{"compound": "a free-standing (111) film of 8 cation layers cut from non-polar orthorhombic (Pbcn) Hf0.5Zr0.5O2", "system": "indexed on a 4.9 × 5.7 × 5.2 Å cell, Hf and Zr in alternate planes, bare", "method": "one-shot HSE06 on r2SCAN+rVV10 orbitals and geometries", "remark": "not checked against measurements; it may have no barrier to the lower form; only metastable; the k-mesh can miss a band edge", "ionisation energy I measured to the upper of the slab's two vacuum levels [eV]": 7.78, "ionization energy of the surface with the lower vacuum level [eV]": 7.53, "electron affinity referenced to the higher of the slab's two vacuum levels [eV]": 2.42, "lower-vacuum-level-side electron affinity [eV]": 2.17, "calculated E_gap (counting any surface states) [eV]": 5.4}
{"compound": "freestanding HfO2 membrane with (100) faces and 6 cation layers, derived from the monoclinic P21/c polymorph", "system": "with 1 × (3 O → 2 N) substitution on each surface per 27 Å² cell", "method": "one-shot HSE06 on r2SCAN+rVV10 orbitals and geometries", "remark": "not checked against measurements; the k-mesh can miss a band edge", "ionization energy averaged over both surfaces [eV]": 6.19, "mean electron affinity of the two faces [eV]": 2.48}